crystal; space group; system; method; remark; result; experiment
Sc3Sb; Pm-3n; -; a learned potential, which relaxed it where DFT didn't; -; "volume, as a learned potential alone relaxes it 22.30 Å³ per atom; formation energy, as a learned potential alone relaxes it -0.507 eV per atom; energy above rivals, as a learned potential alone relaxes it 135 meV per atom"; -
CsSnTaS5; P1, #1; -; HSE06; -; "theoretical least direct gap 2.44 eV; theoretical band gap with spin-orbit coupling 2.37 eV"; -
ScZrCo4Si4; P4/mmm, #123; -; anisotropic Eliashberg theory in PBEsol; -; superconducting temperature by anisotropic Eliashberg theory 0.0 K; -
NaLiAu; Fmmm; -; r2SCAN; -; magnetic moment 0.00 μB/atom; -
Zn3BeTe4; I-42m, #121; -; HSE06; -; magnetic moment 0.00 μB/atom; -
Ti3Mo4B8C2; Immm, #71; -; r2SCAN; -; "reflectance at 58.4 nm by TDDFT 33.8 %; reflectance at 30.4 nm by TDDFT 1.64 %; depth of absorption at 58.4 nm by TDDFT 6.5 nm; depth of absorption at 30.4 nm by TDDFT 9.7 nm"; -
WO2; P6_3/mmc, #194; -; HSE06+D3; -; "theoretical least direct gap 2.38 eV; density 10.84 g/cm³; energy above competing phases 46 meV/atom"; WO2 (δ, P21/c): density = 10.82 g/cm³ (theoretical (X-ray) density)
VMo11; Immm; -; LDA; -; "reflectance at 58.4 nm by TDDFT 33.2 %; reflectance at 30.4 nm by TDDFT 6.54 %; depth of absorption at 58.4 nm by TDDFT 6.1 nm; depth of absorption at 30.4 nm by TDDFT 4.6 nm"; -
CsWO3(OH); P2_1, #4; -; r2SCAN; -; magnetic moment 0.00 μB/atom; -
Rb2NaLu3F12; P2_1/m, #11; -; r2SCAN; without LO-TO splitting; highest zone-center phonon 550 cm-1; -
TlNbO3; C2/c, #15; -; r2SCAN; -; "density 7.58 g/cm³; energy above competing phases -28 meV/atom; cohesive energy 5.73 eV/atom"; -
Ca2Bi5Sb; P4/mmm, #123; -; r2SCAN; -; formation energy -0.39 eV/atom; -
CsBrF; I4/mmm, #139; -; r2SCAN+rVV10; -; theoretical band gap 2.86 eV; -
GaBr3Cl6; R-3; -; rev-vdW-DF2; -; volume 27.0 Å³/atom; -
SrCd2Br3Cl3; P31m, #157; -; r2SCAN+D3; -; volume 29.1 Å³/atom; -
Ca3Ir4Ga4; I-43m, #217; -; r2SCAN; -; formation energy -0.66 eV/atom; -
LiCaSb; P-62m, #189; -; r2SCAN; -; "density 3.72 g/cm³; cohesive energy 3.17 eV/atom"; -
Tl2SrI4; I4/mmm, #139; -; r2SCAN+rVV10; without LO-TO splitting; highest zone-center phonon 94 cm-1; -
ThSbAs; P4/nmm, #129; -; r2SCAN+rVV10; -; magnetic moment 0.00 μB/atom; -
Ba2LaNbO6; C2/m, #12; -; DD-r2SCANH with spin-orbit coupling; -; excess of the least direct gap over the band gap by DD-r2SCANH 0.11 eV; -
AgTi2(AsO4)3; R-3c, #167; -; HSE06; -; theoretical band gap 3.56 eV; -
AcIrIn5; P4/mmm, #123; -; anisotropic Eliashberg theory in PBEsol; -; superconducting temperature by anisotropic Eliashberg theory 0.0 K; -
BiNbO4; P2/c, #13; -; r2SCAN; -; electron effective mass 1.38 m_e; -
Na2Si3O7; Cmc2_1, #36; gap: G0W0; the Bethe-Salpeter equation (on r2SCAN's bands, from G0W0's gap); -; theoretical photon energy of the first bright exciton (counted from G0W0's gap) 7.36 eV; -
Ag3AuS2; I4_132, #214; -; r2SCAN; -; magnetic moment 0.00 μB/atom; -
Ni3Ga3Si4; Im-3m, #229; -; r2SCAN; -; "density 6.12 g/cm³; cohesive energy 4.37 eV/atom; states at Fermi level 0.159 per eV per atom"; -
LiCuZrS3; Cmc2_1, #36; -; HSE06; -; theoretical band gap 1.42 eV; -
cubic K2SiF6; Fm-3m, #225; -; r2SCAN; -; electronic permittivity 1.89; -
ScNb3S5; P3m1, #156; -; r2SCAN; -; magnetic moment 0.00 μB/atom; -
RbCaSb; P4/nmm, #129; -; r2SCAN+rVV10 with independent particles and r2SCAN+rVV10's gap; -; "electronic permittivity by independent particles 6.21; spread of the onset of absorption between polarisations 0.06 eV"; -
BiGeNbO6; P312; -; HSE06; -; theoretical band gap 3.09 eV; -
ThRu2Si2; I4/mmm, #139; -; r2SCAN, for the best-conducting or the mean polarisation; above a zero of ε1 at 1.71 eV that is too damped to count; energy of the lowest plasmon for the best-conducting or the mean polarisation 16.68 eV; -